{"compound": "La₂O₆TiV", "space_group": "Fm3̄m, cubic", "method": "PET-OMat-S (machine-learned potential)", "remark": "without LO-TO splitting", "maximum zone-center phonon frequency (no LO-TO splitting) [cm^-1]": 730}
{"compound": "O₂PbSeZr", "space_group": "P4/mmm, tetragonal", "method": "GGA-PBEsol", "remark": "without LO-TO splitting", "maximum zone-center phonon frequency (no LO-TO splitting) [cm^-1]": 395}